Task: estimate the r²SCAN result for CrMgNa2H6 (space group P4/mmm, #123).
Answer: avg. Bader vol. (Na) 9.2 Å3, avg. Bader vol. (Mg) 5.7 Å3, avg. Bader vol. (Cr) 13.0 Å3 and avg. Bader vol. (H) 11.4 Å3

Task: estimate the r2SCAN+rVV10 result for Sn2UTl3Se6 (space group C2/m, #12).
Answer: avg. Bader vol. (Tl) 31.0 Å3, avg. Bader vol. (U) 20.1 Å3, avg. Bader vol. (Sn) 23.6 Å3 and avg. Bader vol. (Se) 31.8 Å3

Q: What does r2SCAN+rVV10 give for TaRbTe3 (space group P63/mmc, #194)?
A: The avg. Bader vol. (Rb) is 29.0 Å3, the avg. Bader vol. (Ta) is 15.3 Å3 and the avg. Bader vol. (Te) is 42.1 Å3.

Task: estimate the r²SCAN result for Ta2NbMo (space group F-43m).
Answer: avg. Bader vol. (Ta) 17.5 Å3, avg. Bader vol. (Nb) 15.7 Å3 and avg. Bader vol. (Mo) 18.6 Å3

Task: estimate the r²SCAN result for MgSc2La5 (space group I4mm, #107).
Answer: avg. Bader vol. (La) 35.1 Å3, avg. Bader vol. (Sc) 26.4 Å3 and avg. Bader vol. (Mg) 27.0 Å3

Task: estimate the r2SCAN+rVV10 result for Sn2AsTe (space group R-3m, #166).
Answer: avg. Bader vol. (Sn) 23.5 Å3, avg. Bader vol. (As) 26.8 Å3 and avg. Bader vol. (Te) 34.6 Å3

Task: estimate the r²SCAN result for Rh4Pb5 (space group Fmmm).
Answer: avg. Bader vol. (Rh) 18.2 Å3 and avg. Bader vol. (Pb) 23.6 Å3

Q: What does r²SCAN give for Lu2NS (space group P63/mmc, #194)?
A: The avg. Bader vol. (Lu) is 13.3 Å3, the avg. Bader vol. (N) is 15.3 Å3 and the avg. Bader vol. (S) is 23.1 Å3.